lone Mo adatom on the Sb-alloyed Ru(0001) surface, with Sb in 25% of top-layer sites by DFT-PBEsol (remark: the added element's arrangement is assumed) => nearest Ru neighbor distance at the minimum-energy binding site 2.31 angstrom, zad − z_top(clean) at the lowest-energy site 1.28 angstrom, Bader charge in the ground-state adsorption site 0.44 e, absolute Hirshfeld spin moment of the adatom at its most stable site 0.00 Bohr magnetons